DFT results

a-GaZnO (Ga:Zn = 1:5), Zn atom (bonded to 4 O; 2.57 Å from the defect) at an O vacancy holding two H (charge +2; as one H on metal and a hydroxyl; the missing O was bonded to 2 Ga and 1 Zn; nearest metals Ga at 1.7 Å, Zn at 2.0 Å, Ga at 2.9 Å, Zn at 3.0 Å and Ga at 3.3 Å)
functional: HSE06 on r2SCAN geometries
remark: such values missed their lab check; a learned potential made the glass
⁶⁷Zn quadrupole coupling constant (C_Q): 28.1 MHz

a single Si adatom on Ni(100)
functional: transition-state theory on RPBE
remark: the same calculation in r2SCAN+rVV10 missed its lab check on barriers
per-path rate constant for hopping in the lowest-barrier direction at 25 °C: 0.00025 s⁻¹
per-path rate constant for hopping in the lowest-barrier direction at 100 °C: 0.52 s⁻¹
per-path rate constant for hopping in the lowest-barrier direction at 250 °C: 3100 s⁻¹
per-path rate constant for hopping in the lowest-barrier direction at 400 °C: 380000 s⁻¹

c-In2O3, defect pair of a carbon atom occupying an oxygen lattice site and a zinc atom occupying an indium lattice site, +3 charge state, on the indium site with 6 oxygen neighbors between 2.13 and 2.23 Å
functional: DFT (r2SCAN)
Bader effective charge of an individual O atom at a distance of 2.2 Å from the defect center: -1.30 e
avg. Bader charge (3 O sites, 2.3 Å from defect center): -1.27 e
Bader effective charge of an individual O atom at a distance of 2.9 Å from the defect center: -1.27 e
avg. Bader charge (2 In sites, 3.1 Å from defect center): 1.88 e
avg. Bader charge (2 O sites, 3.3 Å from defect center): -1.27 e
Bader effective charge of an individual In atom at a distance of 3.3 Å from the defect center: 1.86 e

ordered Hf0.5Zr0.5O2 in Pc, #7, defect pair of an aluminum atom occupying a zirconium lattice site and a carbon atom occupying an oxygen lattice site, C1-symmetry defect of charge +3 at a 3-fold coordinated oxygen site, polar orthorhombic structure with alternating (001) layers of hafnium and zirconium
functional: RPBE at r2SCAN's lattice
average distance between the defect C atom and 2 neighboring O atoms: 1.308 Å
average distance between the defect Al atom and 3 neighboring O atoms: 1.840 Å

TiSi2 in Fddd, interstitial C, with a the shortest axis and c the longest
functional: RPBE
remark: not checked against measurements
formation energy relative to the most stable C site in the extreme Si-rich limit, where a native defect has zero formation energy: 0.09 eV

polar orthorhombic (Pca21) Hf0.25Zr0.75O2 with Ga on 12.5% of the cation sites and compensating vacancies on 3.12% of the O sites, stress-free, one quasi-random Zr21Hf7Ga4O62 cell, lowest unconstrained path found for polarization reversal in 32 formula units
functional: HSE06 on r2SCAN+rVV10 geometries
remark: the polar phase is strongly distorted
calculated E_gap (at the transition state): 5.14 eV

beta-Si3N4 in P63/m, Ge on Si's site next to Ge on Si's site, charge -2, atom: Ge with 4 N at 1.78 to 1.88 Å, part of the defect
functional: PBEsol ΔSCF on r2SCAN geometries
remark: such values missed their lab check
Ge 2p core-level binding energy shift relative to substitutional Ge on the Si site in charge state 0: -1.17 eV

trivalent silicon center bonded to two Si and one O near the interface of (001) silicon with a SiO2 interlayer capped by HfO2 (model 2), 0.5 Å into the Si from interface 4, the lower (001) face of Si against SiO2, total charge 0, reaction: Si• + H2 → Si-H + H
functional: RPBE
remark: one path at one site in one model; the same calculation in HSE06 missed its lab check
total-energy change from separated reactants to separated products: 1.08 eV

Ga1 In1 O4 Zn1 in R3m, #160, nitrogen atom occupying an oxygen lattice site, 1 × 10²⁰ cm⁻³ defects of charge -1 on oxygen sites surrounded by 3 Ga and 1 Zn, ordered structural model, at 300 K within the RTA, phonon scattering by carriers ignored
functional: PBEsol (partly with r2SCAN force constants) + T-matrix and Boltzmann transport
remark: the same calculation in r2SCAN missed its lab check on dopants that give free carriers; the defect's scattering is probably a little low; the real, disordered material conducts heat much less well
cutoff phonon mean free path for 50% accumulation of κ_lat: 160 nm

amorphous In-Ga-Zn-O (In:Ga:Zn = 1:4:1), O atom (bonded to 2 In and 1 Ga; to 1 In and 2 Ga without the defect; 1.51 Å from the defect) at an O vacancy (charge +2; the missing O was bonded to 1 In and 2 Ga; nearest metals Ga at 2.1 Å, In at 2.1 Å, Ga at 2.6 Å, Ga at 3.0 Å and In at 3.5 Å)
functional: LAK on r2SCAN geometries
remark: such values missed their lab check; a learned potential made the glass
¹⁷O QCC (C_Q): 4.54 MHz

α-cristobalite SiO2(101) at a surface chlorine coverage of 4.9 nm⁻², surface Si atom (bonded to 3 O, and to C of the adsorbate; 2.3 Å below the adsorbate-free surface's top heavy atom) beside reacted AlMe3 (split into C2H6AlCl (with Cl from the slab, with no bond to the surface) and CH3 (on Si)), coverage 0.61 × 10¹⁴ cm⁻²
functional: PBEsol ΔSCF on r2SCAN+rVV10 geometries
remark: its lab check passed, but had no case like this; other products may be lower
Si 2p3/2 binding energy (referenced to the vacuum level of the adsorbate-free surface, calibrated to one measured line): 107.97 eV
Si 2p3/2 core-level shift with respect to the substrate line: -0.81 eV

a-InGaO (In:Ga = 1:2), Ga atom (bonded to 4 O; 2.83 Å from the defect) at interstitial H (charge +1; as a hydroxyl; nearest metals Ga at 2.2 Å, Ga at 2.4 Å, Ga at 2.7 Å, Ga at 2.7 Å and Ga at 2.8 Å)
functional: HSE06 on r2SCAN geometries
remark: such values missed their lab check; a learned potential made the glass; includes a lasting rearrangement of the glass
⁷¹Ga quadrupolar coupling constant C_Q: 20.2 MHz